First-principles data

When Ti2MoNi in P4/mmm is calculated with r2SCAN meta-GGA, the quadrupole coupling size (Mo) is 4.32 MHz, the highest NQR line (Mo) is 1.30 MHz, the field gradient Vzz (Ni) is 3.39 ×10²¹ V/m², the field gradient's asymmetry (Ni) is 0.00, the quadrupole coupling size (Ni) is 13.3 MHz and the highest NQR line (Ni) is 6.63 MHz.

When NbMoPt14 in P4/mmm is calculated with r2SCAN meta-GGA, the nearest neighbours (Mo–Pt) is 2.74 Å, the nearest neighbours (Nb–Pt) is 2.75 Å and the nearest neighbours (Pt–Pt) is 2.75 Å.